Simulation summary

* single-silanol-terminated (101) surface of α-cristobalite SiO₂ with a hydroxyl density of 4.9 nm⁻², etch step (*NH)(*O)2SiF + HF(g) + HF(g) → (*NH)(*O)SiF2 + *OH + HF(g) (HF breaking the Si-O back bond, with a second HF as the proton's relay; NH in place of one of the site's O neighbours), lateral cell size: 1.63 nm²: HSE06-D3(BJ)//r2SCAN+rVV10 with a CCSD(T) cluster correction (remark: not checked against measurements) energy change on co-adsorbing the two unreacted molecules (negative means bound) -1.17 eV, ΣE(isolated products) − ΣE(isolated reactants) 0.26 eV, ΔE (separated reactants → adsorbed products) -0.20 eV